DFT results

formula, symmetry, method, lattice constant a [Å], density [g/cm³], mean distance to the nearest neighbour [Å]
RuLaNaCsO6, "F-43m, no. 216", r²SCAN, 8.547, 5.232, 2.164